{"compound": "NbAuLi", "space_group": "Cmme", "system": "at 3 GPa", "method": "DFT-PBEsol", "atomic volume [Å^3/atom]": 15.6}
{"compound": "HfZrTaCu", "space_group": "I4/mmm", "method": "r²SCAN+SOC", "DOS within ~0.4 eV of EF [states/eV per atom]": 0.864}
{"compound": "ordered Ti0.5Zr0.5WN2", "space_group": "Amm2", "method": "DFT-PBEsol", "remark": "doubtful", "electron-phonon coupling strength λ": 0.111, "electron mean free path at room temperature [nm]": 16.29}
{"compound": "VNiSi", "space_group": "C2/m", "method": "DFT-PBEsol", "remark": "without LO-TO splitting", "highest-frequency Γ mode without LO–TO splitting [1/cm]": 503}
{"compound": "Hf2WS3Se3", "space_group": "P3m1", "method": "rVV10", "calculated density [g/cc]": 7.114, "average nearest-neighbor distance [angstrom]": 2.589, "unit-cell parameter a [angstrom]": 3.617, "lattice constant c [angstrom]": 18.01, "mean distance between the tungsten site and the 6 closest atoms [angstrom]": 2.507}
{"compound": "KB2NbO6", "space_group": "R-3", "method": "r²SCAN+D3(BJ)-ATM", "low-frequency dielectric constant": 11.4}
{"compound": "ordered SnS0.2Se0.8", "space_group": "C2/m", "method": "GAM", "atomic volume [Å^3/atom]": 29.8}
{"compound": "ordered Cd0.25Zn0.75Se0.75Te0.25", "space_group": "Cm", "system": "+3% strain applied along the [001] axis", "method": "Stillinger-Weber (force field)", "remark": "without LO-TO splitting", "highest-frequency Γ mode without LO–TO splitting [1/cm]": 316}
{"compound": "RbZnP", "space_group": "P4/nmm", "method": "TASK", "calculated lowest direct band-gap energy E_dir [eV]": 0.966}
{"compound": "MgHg3S2Te2", "space_group": "Pm", "system": "+1.6% biaxial strain in the (001) plane", "method": "DFT-PBEsol", "remark": "without LO-TO splitting", "highest-frequency Γ mode without LO–TO splitting [1/cm]": 341}
{"compound": "NbOsRh2", "space_group": "C2/m", "method": "LAK", "DOS within ~0.4 eV of EF [states/eV per atom]": 0.653}
{"compound": "NaCuO", "space_group": "I4/mmm", "method": "hybrid DFT (HSE06)", "calculated band gap Eg [eV]": 2.68}